SrMg₂H₆ (P4/mmm)
functional: r2SCAN meta-GGA
modulus of rigidity (G): 26 GPa
Young's modulus E: 65 GPa

Ca₂RuTcO₆ (211) (P2₁/c)
functional: r2SCAN meta-GGA
E_vac − E_F: 4.65 eV

AgAsSe₃ (Cmce)
functional: r²SCAN+rVV10
computed E_g (direct): 1.06 eV

CaZnHf₂N₄ (P3m1)
functional: r2SCAN meta-GGA
E_f: -1.49 eV atom⁻¹

Ag₆Au₂Te₃S (C2)
functional: r²SCAN+rVV10
mass density: 9.10 g/cm³
energy above the convex hull of competing phases: 12 meV/atom
cohesive energy E_c: 3.18 eV atom⁻¹

LiTiFeGa (F-43m)
functional: r2SCAN meta-GGA
mass density: 5.49 g/cm³
energy above the convex hull of competing phases: 155 meV/atom
cohesive energy E_c: 3.63 eV atom⁻¹
D(E_F): 0.53 per eV per atom

Sc48AgZn7Ga8C16 (Fm-3m)
functional: r2SCAN meta-GGA
mass density: 4.00 g/cm³
cohesive energy E_c: 5.03 eV atom⁻¹
D(E_F): 0.707 per eV per atom

LiMnSb (P4/nmm)
functional: r²SCAN+rVV10
cell volume per atom: 20.6 A^3/atom

CaPbMgSnTe₄ (010) (Pmmm)
functional: r²SCAN+rVV10
surface formation energy: 0.38 J m-2

InHfSbS₅ (Pnma)
functional: r2SCAN meta-GGA
magnetization M: 0.00 μB per atom

Si₃O₄N₂H₂ (C2/c)
functional: r²SCAN+rVV10
modulus of rigidity (G): 32 GPa
Young's modulus E: 79 GPa

GaSi2Sb (P-42m)
functional: r²SCAN+rVV10
mass density: 4.30 g/cm³
cohesive energy E_c: 3.89 eV atom⁻¹